compound; symmetry; system; method; result; measured
Sc₂SeS₂; Immm, orthorhombic; -; HSE06 hybrid DFT; "calculated minimum direct energy gap 2.59 eV; calculated fundamental gap including spin–orbit effects 2.10 eV; density ρ 3.39 g/cm3; decomposition energy (negative if stable) 17 meV/atom"; -
NaBa₃TaO₆; R3̄c, rhombohedral; -; r²SCAN, with faces that a learned potential relaxed and DFT didn't; formation energy of a 5 nm nanoparticle from MLIP-relaxed slabs (no DFT relaxation) -2.853 eV/atom; -
CuAlTeS; Cc, monoclinic; -; r2SCAN meta-GGA; electronic dielectric permittivity εel (r2SCAN meta-GGA) 7.49; -
CaCd5As2Cl6; P-3m1; -; r²SCAN+rVV10; "rigidity modulus 12 GPa; Young's modulus of elasticity 32 GPa"; -
Fe₅Ga₃C; P6₃/mcm, hexagonal; -; r2SCAN meta-GGA; "rigidity modulus 81 GPa; Young's modulus of elasticity 203 GPa"; -
Zr₅Co₄; I4̄3m, cubic; -; r2SCAN meta-GGA; "maximum local moment m_max 1.53 Bohr magnetons; saturation magnetization 0.31 T; abs(P(EF)) 44 %; energy of the lowest non-ferromagnetic order relative to the ferromagnetic state 7 meV per magnetic atom"; -
Th₂CBr; R3̄m, rhombohedral; -; r²SCAN+rVV10; magnetic moment per atom 0.00 μB per atom; -
Ti3Re4Si; Im-3m; -; r2SCAN meta-GGA; magnetic moment per atom 0.00 μB per atom; -
Sn2S3; R-3; orbitals: S Sn; r²SCAN+rVV10; "calculated smallest direct bandgap minus fundamental bandgap of an isolated layer 0.17 eV; ionisation energy of a free-standing layer 5.45 eV; work function difference ΔΦ between the two faces of a free-standing layer 0.00 eV; calculated bulk-to-monolayer band-gap widening 0.71 eV; 2D magnetization M2D of a freestanding layer 0 μB per nm²"; -
TiPt2Zn; I4/mmm; -; r2SCAN meta-GGA; ΔEf -0.91 eV/atom; -
WO₂Cl₂; Cc, monoclinic; -; r²SCAN+D4; "density ρ 4.56 g/cm3; decomposition energy (negative if stable) -23 meV/atom"; WO2Cl2 (orthorhombic): density = 4.67 g/cm³ (298 K)
Sr₇Mg₅Cd₁₂As₁₆; P3̄m1, trigonal; element: Mg; a learned potential, harmonic, on a structure that the potential relaxed and DFT didn't; "lowest Γ-point optical phonon frequency from a machine-learned potential (negative if imaginary) 33 cm-1; ω_max(Γ) (MLIP, no LO-TO splitting) 269 cm-1; MLIP-predicted frequency of the softest cell-doubling mode (negative for an unstable mode) 12 cm-1; largest imaginary phonon frequency from a machine-learning potential (given as negative, 0 if none) 0 cm-1; highest phonon frequency from a machine-learned interatomic potential 271 cm-1; MLIP-predicted mean phonon wavenumber 134 cm-1"; -